formula  symmetry  functional  remark  result
tetragonal AgCu2AlTe4  I-42m  MACE-MPA-0 (machine-learned potential)  -  single-crystal elastic constant C44 14.55 GPa; ν_VRH 0.384
RbZnCoH6  P312  SevenNet-0+D3(BJ) (machine-learned potential)  doubtful: it relaxed to a cell whose proportions differ from the given one's by over 8%  single-crystal elastic constant C44 13.21 GPa; ν_VRH 0.321; isotropic aggregate VP 4.314 km/s; transverse acoustic velocity vT in polycrystalline form 2.216 km/s; θD from the mean sound velocity 338.8 K
hexagonal Mn2N  P6_3/mmc  PET-OMat-S (machine-learned potential)  -  single-crystal elastic constant C44 162.2 GPa; ν_VRH 0.270; isotropic aggregate VP 8.758 km/s; transverse acoustic velocity vT in polycrystalline form 4.914 km/s; θD from the mean sound velocity 789.6 K
trigonal Nb3Ta2Mo4  P-3m1  MACE-MPA-0 (machine-learned potential)  -  single-crystal elastic constant C44 112.2 GPa; ν_VRH 0.368; isotropic aggregate VP 5.588 km/s; transverse acoustic velocity vT in polycrystalline form 2.550 km/s; θD from the mean sound velocity 332.8 K